Calculated properties

Compound; Case; Method; Remark; Result
a-Si₃N₄ slab terminated by NH₂ (4.3 nm⁻²) and NH (4.3 nm⁻²); "reaction N-H* + HfCl4 → N-HfCl3* + HCl at a full inhibitor layer of 1,2,4-triazole (bound by triazole + NH2* → C2H2N3* + NH3; 3.4 per nm²), slab cell with a surface area of 1.16 nm²"; r²SCAN+rVV10; "one patch of a glass that a learned potential made; the slab has a lower form"; "r‡(Hf–N) for the reacting atoms 2.11 Å; r‡(N–H) for the reacting atoms 1.74 Å; r‡(Hf–Cl) for the reacting atoms 3.26 Å; r‡(H–Cl) for the reacting atoms 1.35 Å"
clean Ru(0001); "reaction HfCp(NMe2)3 → Hf(C5H5)(NMe2)2* + NMe2* (HfCp(NMe2)3 = (cyclopentadienyl)tris(dimethylamido)hafnium) at a full inhibitor layer of pivalic acid (bound by tBuCOOH → C5H9O2* + ½ H2; 3.8 per nm²), less one molecule per cell,, slab cell with a surface area of 1.57 nm²"; r²SCAN+rVV10; the inhibitors move aside, over an unknown barrier; "r‡(Hf–N) for the reacting atoms 3.19 Å; r‡(N–Ru) for the reacting atoms 2.22 Å"
amorphous SiO₂ surface with an OH density of 4.1 nm⁻²; "reaction [C6H4N3]* + Hf(NMe2)4 → NMe2* + [C6H4N3]Hf(NMe2)3 (Hf(NMe2)4 = tetrakis(dimethylamido)hafnium) at a full inhibitor layer of benzotriazole (bound by benzotriazole + OH* → C6H4N3* + H2O; 2.1 per nm²), less one molecule per cell,, slab cell with a surface area of 1.45 nm²"; r²SCAN+rVV10; "an unconfirmed saddle; one patch of a glass that a learned potential made; the reference layer relaxed to a lower form; the slab has a lower form"; "shorter reacting Hf–N bond distance at the saddle point 2.48 Å; reacting Hf-N distance at the transition state (longer of two) 3.11 Å; shorter reacting N–Si bond distance at the saddle point 1.83 Å; reacting N-Si distance at the transition state (longer of two) 2.57 Å"
clean Co(0001); "reaction Hf(NMe2)4 → Hf(NMe2)3* + NMe2* (Hf(NMe2)4 = tetrakis(dimethylamido)hafnium) at a full inhibitor layer of acetylacetone (enol) (bound by Hacac → C5H7O2* + ½ H2; 2.7 per nm²), less one molecule per cell,, slab cell with a surface area of 1.47 nm²"; r²SCAN+rVV10; "an unconfirmed saddle; the inhibitors move aside, over an unknown barrier"; "r‡(Hf–N) for the reacting atoms 3.51 Å; r‡(Hf–Co) for the reacting atoms 4.14 Å; r‡(N–Co) for the reacting atoms 2.60 Å"
clean W(110); "reaction [C3H8N]* + Hf(NMe2)4 → NMe2* + [C3H8N]Hf(NMe2)3* (Hf(NMe2)4 = tetrakis(dimethylamido)hafnium) at a full inhibitor layer of trimethylamine (bound by NMe3 → C3H8N* + ½ H2; 3.4 per nm²), less one molecule per cell,, slab cell with a surface area of 1.48 nm²"; r²SCAN+rVV10; an unconfirmed saddle; "shorter reacting Hf–N bond distance at the saddle point 2.36 Å; reacting Hf-N distance at the transition state (longer of two) 3.03 Å; r‡(N–W) for the reacting atoms 2.14 Å"
clean Cu(111); "reaction [C6H6N]* + Hf(OtBu)4 → OtBu* + [C6H6N]Hf(OtBu)3 (Hf(OtBu)4 = tetrakis(tert-butoxo)hafnium) at a full inhibitor layer of aniline (bound by aniline → C6H6N* + ½ H2; 5.4 per nm²), slab cell with a surface area of 1.48 nm²"; r²SCAN+rVV10; "a surface atom is drawn up, over an unknown barrier; an inhibitor lifts off the surface, over an unknown barrier; an unconfirmed saddle"; "r‡(Hf–N) for the reacting atoms 2.17 Å; r‡(Hf–O) for the reacting atoms 3.61 Å; r‡(O–Cu) for the reacting atoms 1.84 Å; r‡(N–Cu) for the reacting atoms 1.95 Å"